Computed values

amorphous InGaZnO4 quenched at 3 K/ps, O atom (bonded to 2 Ga and 1 Zn; 2.48 Å from the defect) at an O vacancy holding two H (charge 0; as two H on metals; the missing O was bonded to 3 Ga; nearest metals Ga at 1.6 Å, Ga at 2.1 Å, Ga at 2.8 Å, Ga at 2.9 Å and Zn at 3.3 Å) / r²SCAN (remark: not checked against measurements; a learned potential made the glass; includes a lasting rearrangement of the glass; with the core hole its sign may differ) / O 1s XPS binding energy shift (initial-state approximation) referenced to the mean of all O sites in the defect-free film: -0.04 eV / O 1s binding energy shift without final-state effects, relative to the same atom in the absence of the defect: -0.28 eV